DFT results

r2SCAN+rVV10 run on polar orthorhombic ZrO2 (space group Pca2_1) with 3.12% of the cations replaced by Ge and 3.12% by Sn, σ = 0, Zr30GeSnO64 SQS (one configuration), homogeneous P reversal through P4_2/nmc (remark: this method missed its lab check; real films switch at far lower fields) finished: intrinsic coercive field from the path's steepest slope (forward) = 8.0 MV/cm, intrinsic coercive field from the path's steepest slope (backward) = 8.0 MV/cm
PBEsol on HSE06 geometries run on monoclinic ZrO2 [P21/c], Cl on O's site next to N on O's site, charge -1, spin 1/2, on the O site with 4 Zr at a mean 2.21 Å and the O site with 3 Zr at a mean 2.09 Å, about C1 symmetry, nucleus: Zr with 7 O at 2.06 to 2.30 Å, 5.56 Å from the atom with the most spin (remark: not checked against measurements) finished: quadrupole coupling eQVzz/h of ⁹¹Zr = -24.9 MHz
RPBE//r2SCAN+rVV10 run on initially bare Si(111), with adatoms and rest atoms (2×2), after adsorbing 2.6 I per nm², 1.53 nm² cell (remark: a rebuilt layer, which a real surface needn't reach; r2SCAN+rVV10 missed its lab check on level shifts) finished: shift of the vacuum level from the unmodified surface (against the potential deep in the slab) = 0.17 eV
PBEsol on r2SCAN geometries run on Ni2Al3 intermetallic [No. 164], Nb incorporated on the Al sublattice (NbAl), lowest-energy inequivalent site, rich limits bounded by the elemental phases or spontaneous vacancy formation, competing compounds not considered (remark: not checked against measurements) finished: solution energy (Ni-rich, Nb from bulk Nb) = 0.66 eV, solution energy (Al-rich, Nb from bulk Nb) = 1.70 eV
PBEsol on HSE06 geometries run on tetragonal SrTiO3, Ir incorporated on the Ti sublattice (IrTi), charge +1, spin 1, about C1 symmetry, nucleus: O with 1 Ti at 1.94 Å, 1 Ir at 1.98 Å and 2 Sr at 2.68 to 2.69 Å, 1.98 Å from the atom with the most spin (remark: some of the distortion may be the host's own) finished: isotropic ¹⁷O hyperfine coupling a = -0.25 MHz, axial ¹⁷O hyperfine coupling b (A∥ = a + 2b) = -3.75 MHz, quadrupole coupling eQVzz/h of ¹⁷O = -4.96 MHz, net spin on the atom (in its Voronoi cell) = 0.053 electrons
HSE06 hybrid DFT run on Hf on Pt's site in free-standing monolayer 1T-PtSe2 (remark: such sites, shapes and spins missed their lab check) finished: net spin moment (charge +1) = 1 μB, distance from the Hf atom to its nearest neighbour, Se (charge +1) = 2.62 Å, Bader charge of the Hf atom (charge +1) = 2.12 e, net spin moment (charge 0) = 0.0 μB, distance from the Hf atom to its nearest neighbour, Se (charge 0) = 2.62 Å, Bader charge of the Hf atom (charge 0) = 2.15 e
DFT (PBEsol) run on zirconium adatom on tantalum (100) (remark: the same calculation in r2SCAN+rVV10 missed its lab check on metal adatoms; functionals disagree on its spin) finished: adsorption energy from the free atom (negative if bound) = -6.323 eV
ωB97M-V/SMD//B3LYP-D4 run on the intermediate in the aqueous cleavage of the Cd-Te bond of Cd(OH)(H2O)2-TeH (a cluster model of CdTe) by HF, 3 further explicit waters, etchant at 1 mol/L, a path on which the metal first binds the new group; at this point: with the bond whole and a new group other than water on the metal finished: Cd-Te Wiberg bond order (bond to the leaving group) = 0.49, intrinsic atomic orbital charge on the central Cd = 1.43 e, intrinsic atomic orbital charge on the leaving Te = -0.63 e, Cd-F Wiberg bond order (new bond) = 0.09
rev-vdW-DF2 run on 4H-SiC(0001) surface with 1 ML OH (one per outermost Si atom), ordered monolayer of the aminosilane C15H33NSi (O-H* + R-SiMe2(NMe2) → O-SiMe2R* + HNMe2, R = undec-10-enyl), coverage 2.44 molecules nm⁻², 1 per surface cell (remark: on the hexagonally stacked one of this polytype's two terraces) finished: number of gauche bonds in the tails = 0 per cell, mean number of bonds to the surface = 1 per molecule, bond length from the molecule's Si to the surface's O = 1.68 Å
HSE06 at r2SCAN's lattice run on beta-Si3N4, O–P defect pair (O_i–P_Si), charge 0, Cs symmetry, local vibrational mode: the highest of 3, mainly a stretch of P-O finished: harmonic wavenumber = 1211 cm-1
r2SCAN ΔSCF on r2SCAN+rVV10 geometries run on amorphous InGaZnO4 surface at a coverage of 6.9 OH per nm², C atom (in C2H7O3Sn; bonded to 3 H and O; one of 2 alike) of the adsorbed product of the step O-Sn(OMe)3* + H2O → O-Sn(OH)(OMe)2* + MeOH (earlier: Sn(OMe)4 monomer binds at O-H and loses OMe as MeOH), at a coverage of 0.86/nm² (remark: not checked against measurements; one small patch, and a learned potential made the glass; the surface is metastable, as it has a lower form; the product may have lower forms) finished: core-level C 1s binding-energy shift (relative to C bonded to 3 H and O in gaseous Sn(OMe)4) = -1.11 eV, initial-state part of the C 1s shift (relative to C bonded to 3 H and O in gaseous Sn(OMe)4) = 0.11 eV, final-state (screening) part of the C 1s shift (relative to C bonded to 3 H and O in gaseous Sn(OMe)4) = -1.22 eV
r2SCAN+rVV10 run on clean GaAs(110), reaction Ga(C2H5)3(g) → Ga(C2H5)2* + C2H5* (dissociative adsorption; Ga(C2H5)2 goes to the As atom and C2H5 to the Ga atom) at two top atoms that face each other across a trough (bare Ga and bare As), 1.35 nm² cell (remark: this method missed its lab check on barriers) finished: activation barrier (from the adsorbed state) = 0.02 eV, transition-state energy (relative to the separated reactants) = -1.32 eV, reverse barrier = 0.20 eV, overall barrier (largest rise from any state to a later one) = 0.02 eV